Within PW91, the (001) surface of rock-salt ScN (Fm-3m) (4.5 Å film) (remark: doubtful: it includes the strain energy of another functional's geometry) is found to have a surface formation energy of 1.24 J/m^2. The point defect As_N in wurtzite AlN (1/18 substitution) was studied in DFT-LDA, where its lattice parameter along the a axis equals 3.141 Å, its cell length c equals 5.037 Å, its average distance from the impurity site to the 4 nearest atoms equals 2.244 Å and its atomic volume change ΔΩ/Ω_0 equals 4.772 %.